Ti(C2H4)Br3 adsorbed on Al-terminated Al3Ti(110)
functional: rev-vdW-DF2
Ti-H bond length within the adsorbate: 2.14 Å
C-C bond length within the adsorbate: 1.53 Å

Ti(CH2)(CH3)/TiSi2(021) adsorption system (C49 phase, Si outermost layer, axes ordered a < c < b)
functional: rev-vdW-DF2
Ti-H bond length within the adsorbate: 2.10 Å